RPBE at r²SCAN's lattice run on zincblende GaAs [F-43m], C_As-S_As pair, Cs geometry, charge q = 0 finished: average distance between the defect C and its 4 neighbouring Ga atoms in a supercell of 64 lattice sites sampled at a single k-point = 2.048 Å, average distance between the defect S and its 3 neighbouring Ga atoms in a supercell of 64 lattice sites sampled at a single k-point = 2.463 Å